With r²SCAN, we obtain for GaAl5N5P (No. 146) an elastic stiffness c13 of 84.78 GPa, an elastic stiffness c33 of 329.1 GPa, an elastic stiffness c44 of 89.13 GPa, a Poisson's ratio (Hill) of 0.254, a Vickers hardness HV from an empirical formula of 15.45 GPa and a polycrystalline longitudinal elastic wave velocity vl of 9.359 km s⁻¹.

Calculations on the rubidium barium magnesium antimonide Rb2BaMgSb2 (No. 115) with GGA-PBEsol yield an elastic stiffness c13 of 11.36 GPa, an elastic stiffness c33 of 29.01 GPa, an elastic stiffness c44 of 5.48 GPa, a Poisson's ratio (Hill) of 0.304, a polycrystalline longitudinal elastic wave velocity vl of 2.707 km s⁻¹ and a vt (polycrystal) of 1.436 km s⁻¹.

Calculations on Be2SSe (No. 122) with GGA-PBEsol yield an elastic stiffness c13 of 59.36 GPa, an elastic stiffness c33 of 144.5 GPa, an elastic stiffness c44 of 74.71 GPa, a Poisson's ratio (Hill) of 0.223, a polycrystalline longitudinal elastic wave velocity vl of 6.950 km s⁻¹ and a vt (polycrystal) of 4.150 km s⁻¹.

With DFT-LDA, we obtain for intermetallic Ru2CuAl (No. 123) an elastic stiffness c13 of 208.8 GPa, an elastic stiffness c33 of 319.6 GPa, an elastic stiffness c44 of 177.2 GPa, a Poisson's ratio (Hill) of 0.303, a polycrystalline longitudinal elastic wave velocity vl of 6.375 km s⁻¹ and a vt (polycrystal) of 3.388 km s⁻¹.

Calculations on SrGeS2 (R-3m) with GGA-PBEsol yield an elastic stiffness c13 of 46.63 GPa, an elastic stiffness c33 of 99.73 GPa, an elastic stiffness c44 of 52.88 GPa, a Poisson's ratio (Hill) of 0.251, a polycrystalline longitudinal elastic wave velocity vl of 5.227 km s⁻¹ and a vt (polycrystal) of 3.014 km s⁻¹.

With GGA-PBEsol, we obtain for Al4CO4 (No. 82) an elastic stiffness c13 of 104.2 GPa, an elastic stiffness c33 of 166.8 GPa, an elastic stiffness c44 of 98.23 GPa, a Poisson's ratio (Hill) of 0.289, a polycrystalline longitudinal elastic wave velocity vl of 8.422 km s⁻¹ and a vt (polycrystal) of 4.590 km s⁻¹.

Calculations on PdCuAl2 (P4/mmm) with GGA-PBEsol yield an elastic stiffness c13 of 140.1 GPa, an elastic stiffness c33 of 188.0 GPa, an elastic stiffness c44 of 101.4 GPa, an isotropically averaged Drude plasma energy of 7.235 eV, a basal-plane Drude plasma energy ħω_p of 7.298 eV and an intraband plasma frequency ωp (E ∥ c) of 7.106 eV.

Calculations on intermetallic Zr2WIn (No. 123) with r²SCAN yield an elastic stiffness c13 of 100.1 GPa, an elastic stiffness c33 of 151.3 GPa, an elastic stiffness c44 of 56.57 GPa, a Poisson's ratio (Hill) of 0.319, a polycrystalline longitudinal elastic wave velocity vl of 4.529 km s⁻¹ and a vt (polycrystal) of 2.335 km s⁻¹.

With rVV10, we obtain for MgSiS3 (No. 148) an elastic stiffness c13 of 38.14 GPa, an elastic stiffness c33 of 133.7 GPa, an elastic stiffness c44 of 31.98 GPa and a Poisson's ratio (Hill) of 0.279.

Calculations on intermetallic Pd2AgGa (No. 139) with GGA-PBEsol yield an elastic stiffness c13 of 153.4 GPa, an elastic stiffness c33 of 196.8 GPa, an elastic stiffness c44 of 64.18 GPa and a Poisson's ratio (Hill) of 0.427.

Calculations on NiSiP2 (No. 115) with GGA-PBEsol yield an elastic stiffness c13 of 107.7 GPa, an elastic stiffness c33 of 194.1 GPa, an elastic stiffness c44 of 50.82 GPa, an isotropically averaged Drude plasma energy of 4.404 eV, a basal-plane Drude plasma energy ħω_p of 4.642 eV and an intraband plasma frequency ωp (E ∥ c) of 3.884 eV.

With GGA-PBEsol, we obtain for the strontium barium sulfide Sr4BaS5 (No. 139) an elastic stiffness c13 of 18.36 GPa, an elastic stiffness c33 of 117.6 GPa, an elastic stiffness c44 of 23.82 GPa, a Poisson's ratio (Hill) of 0.242, a polycrystalline longitudinal elastic wave velocity vl of 4.923 km s⁻¹ and a vt (polycrystal) of 2.871 km s⁻¹.

Calculations on intermetallic Sc2LaNi (No. 99) with GGA-PBEsol yield an elastic stiffness c13 of 49.93 GPa, an elastic stiffness c33 of 70.81 GPa, an elastic stiffness c44 of 17.25 GPa, an isotropically averaged Drude plasma energy of 2.950 eV, a basal-plane Drude plasma energy ħω_p of 3.255 eV and an intraband plasma frequency ωp (E ∥ c) of 2.218 eV.

Calculations on the hafnium tin platinum sulfide Hf2SnPtS8 (No. 156) with rVV10 yield an elastic stiffness c13 of 16.25 GPa, an elastic stiffness c33 of 38.26 GPa, an elastic stiffness c44 of 11.31 GPa and a Poisson's ratio (Hill) of 0.246.

Calculations on Sc2H2IBr3 (P3m1) with rVV10 yield an elastic stiffness c13 of 9.55 GPa, an elastic stiffness c33 of 39.69 GPa, an elastic stiffness c44 of 6.78 GPa and a Poisson's ratio (Hill) of 0.279.

Calculations on beta-Bi2Pd with r²SCAN yield an elastic stiffness c13 of 39.80 GPa, an elastic stiffness c33 of 60.89 GPa, an elastic stiffness c44 of 9.33 GPa, a Poisson's ratio (Hill) of 0.383, a polycrystalline longitudinal elastic wave velocity vl of 2.524 km s⁻¹ and a vt (polycrystal) of 1.098 km s⁻¹.

Calculations on the lithium indium gallium selenide Li2InGaSe4 (No. 82) with GGA-PBEsol yield an elastic stiffness c13 of 31.64 GPa, an elastic stiffness c33 of 50.72 GPa, an elastic stiffness c44 of 22.69 GPa, a Poisson's ratio (Hill) of 0.316, a polycrystalline longitudinal elastic wave velocity vl of 3.570 km s⁻¹ and a vt (polycrystal) of 1.852 km s⁻¹.

Calculations on the magnesium lanthanum silver phosphide MgLaAgP2 (No. 156) with r²SCAN yield an elastic stiffness c13 of 45.12 GPa, an elastic stiffness c33 of 136.6 GPa, an elastic stiffness c44 of 42.00 GPa, a Poisson's ratio (Hill) of 0.250, a polycrystalline longitudinal elastic wave velocity vl of 5.255 km s⁻¹ and a vt (polycrystal) of 3.035 km s⁻¹.

With GGA-PBEsol, we obtain for intermetallic LaYPd2 (No. 123) an elastic stiffness c13 of 69.01 GPa, an elastic stiffness c33 of 130.8 GPa, an elastic stiffness c44 of 17.42 GPa, an isotropically averaged Drude plasma energy of 5.519 eV, a basal-plane Drude plasma energy ħω_p of 5.662 eV and an intraband plasma frequency ωp (E ∥ c) of 5.222 eV.

Calculations on MgLuNS (No. 123) with GGA-PBEsol yield an elastic stiffness c13 of 41.83 GPa, an elastic stiffness c33 of 207.5 GPa, an elastic stiffness c44 of 69.18 GPa, a Poisson's ratio (Hill) of 0.201, a polycrystalline longitudinal elastic wave velocity vl of 5.971 km s⁻¹ and a vt (polycrystal) of 3.652 km s⁻¹.

Calculations on the barium tantalum oxide BaTa2O6 (No. 162) with GGA-PBEsol yield an elastic stiffness c13 of 52.13 GPa, an elastic stiffness c33 of 93.24 GPa, an elastic stiffness c44 of 30.93 GPa, a Poisson's ratio (Hill) of 0.324, a polycrystalline longitudinal elastic wave velocity vl of 4.540 km s⁻¹ and a vt (polycrystal) of 2.316 km s⁻¹.

With HSE, we obtain for the lutetium rhodium hydride LuRhH6 (No. 166) an elastic stiffness c13 of 46.01 GPa, an elastic stiffness c33 of 146.4 GPa, an elastic stiffness c44 of 32.12 GPa, a Poisson's ratio (Hill) of 0.266, a polycrystalline longitudinal elastic wave velocity vl of 4.458 km s⁻¹ and a vt (polycrystal) of 2.517 km s⁻¹.

Calculations on BaCaO2 (P63/mmc) with DFT-LDA yield an elastic stiffness c13 of 62.80 GPa, an elastic stiffness c33 of 212.0 GPa, an elastic stiffness c44 of 60.22 GPa, a Poisson's ratio (Hill) of 0.271, a polycrystalline longitudinal elastic wave velocity vl of 5.859 km s⁻¹ and a vt (polycrystal) of 3.284 km s⁻¹.

With r²SCAN, we obtain for the barium gallium arsenide BaGaAs (No. 156) an elastic stiffness c13 of 30.95 GPa, an elastic stiffness c33 of 61.02 GPa, an elastic stiffness c44 of 36.30 GPa, a Poisson's ratio (Hill) of 0.268, a polycrystalline longitudinal elastic wave velocity vl of 3.633 km s⁻¹ and a vt (polycrystal) of 2.046 km s⁻¹.

Calculations on the potassium sodium cadmium telluride KNaCdTe2 (No. 119) with GGA-PBEsol yield an elastic stiffness c13 of 9.80 GPa, an elastic stiffness c33 of 35.06 GPa, an elastic stiffness c44 of 0.92 GPa and a Poisson's ratio (Hill) of 0.382.

With HSE12s, we obtain for intermetallic ZrRu2Zn (No. 123) an elastic stiffness c13 of 139.8 GPa, an elastic stiffness c33 of 323.2 GPa, an elastic stiffness c44 of 94.53 GPa, a Poisson's ratio (Hill) of 0.306, a polycrystalline longitudinal elastic wave velocity vl of 5.645 km s⁻¹ and a vt (polycrystal) of 2.986 km s⁻¹.

With r²SCAN, we obtain for intermetallic BaIn2 (No. 191) an elastic stiffness c13 of 16.20 GPa, an elastic stiffness c33 of 41.83 GPa, an elastic stiffness c44 of 18.89 GPa, a Poisson's ratio (Hill) of 0.229, a polycrystalline longitudinal elastic wave velocity vl of 3.301 km s⁻¹ and a vt (polycrystal) of 1.957 km s⁻¹.

With GGA-PBEsol, we obtain for Cu2CdSiSe4 (I-42m) an elastic stiffness c13 of 58.63 GPa, an elastic stiffness c33 of 85.84 GPa, an elastic stiffness c44 of 35.01 GPa, a Poisson's ratio (Hill) of 0.337, a polycrystalline longitudinal elastic wave velocity vl of 4.341 km s⁻¹ and a vt (polycrystal) of 2.153 km s⁻¹.

With DFT-LDA, we obtain for AlB2-type NbB2 an elastic stiffness c13 of 202.2 GPa, an elastic stiffness c33 of 488.3 GPa, an elastic stiffness c44 of 244.2 GPa, a Poisson's ratio (Hill) of 0.207, a polycrystalline longitudinal elastic wave velocity vl of 9.363 km s⁻¹ and a vt (polycrystal) of 5.694 km s⁻¹.

Calculations on the cadmium aluminum bismuth telluride CdAlBiTe (No. 160) with r²SCAN yield an elastic stiffness c13 of 24.81 GPa, an elastic stiffness c33 of 82.52 GPa, an elastic stiffness c44 of 17.23 GPa, a Poisson's ratio (Hill) of 0.297, a polycrystalline longitudinal elastic wave velocity vl of 3.417 km s⁻¹ and a vt (polycrystal) of 1.837 km s⁻¹.

With GGA-PBEsol, we obtain for the zirconium palladium antimonide Zr3Pd4Sb4 (No. 121) an elastic stiffness c13 of 89.10 GPa, an elastic stiffness c33 of 164.0 GPa, an elastic stiffness c44 of 50.92 GPa, a Poisson's ratio (Hill) of 0.323, a polycrystalline longitudinal elastic wave velocity vl of 4.695 km s⁻¹ and a vt (polycrystal) of 2.402 km s⁻¹.

With GGA-PBEsol, we obtain for Y2O2Te (No. 164) an elastic stiffness c13 of 66.13 GPa, an elastic stiffness c33 of 198.3 GPa, an elastic stiffness c44 of 71.80 GPa, a Poisson's ratio (Hill) of 0.258, a polycrystalline longitudinal elastic wave velocity vl of 5.566 km s⁻¹ and a vt (polycrystal) of 3.180 km s⁻¹.